First-principles data

Task: estimate the PBEsol result for Sn3Si8Ge (#157).
Answer: volume 23.5 Å³ per atom

Q: What does PET-MAD-S 1.6+D3(BJ) (machine-learned potential) give for the cesium rubidium lead chloride CsRb3PbCl6 (#167)?
A: The elastic Debye temperature is 152.6 K.